Computed values

Compound & Symmetry & System & Theory & Electron band mass [m_0] & observed \\
\hline
K6Si2O7 & P21/c & +0.8% uniaxial strain along [010] & LDA & 0.47 & - \\
CsLuTi2O6 & Amm2 & - & mBJ & 2.04 & - \\
Cu3VO4 & I-42m & - & r2SCAN & 0.59 & - \\
ordered Ge0.5Si0.5O2 & Cc & on the lattice of SnSiO4 & mBJ & 0.66 & - \\
Ba3In2O6 & I4/mmm & - & LDA & 0.31 & - \\
AlCl3 & C2/m & +2.4% biaxial strain in the (001) plane, other dimensions held & PBE+D3(BJ) & 0.54 & - \\
ordered Ba0.5Sr0.5TiO3 & Fm-3m & +2.25% shear strain between [001] and [110] & optB88-vdW & 0.58 & - \\
BaO & P4/nmm & on the lattice of PbO & r2SCAN & 0.51 & unstrained BaO (phase not stated): electron mass 0.59 m_e (600 K, Hall mobility) \\